compound  method  r(Ti–N) for the bond formed in the first product [Å]  Ti–N Mayer bond order in the first product (new bond)  Hirshfeld charge q(Ti) in the first product [e]  r(H–I) for the bond formed in the second product [Å]  Mayer bond order (MBO) of the newly formed H–I bond in the second product
reaction of Ti(NH2)I3 with NH3 to form Ti(NH2)2I2 and HI in the gas phase  ωB97X-D3(BJ)  1.84  1.29  0.40  1.61  0.99